Calculated properties

- ordered Zr0.5Ti0.5S0.5Se1.5 (space group Pm, #6): HSE calculated band-gap energy 0.47 eV
- Rh6Cu3AlIn2 (space group C2/m, #12): r²SCAN θD from the mean sound velocity 352.1 K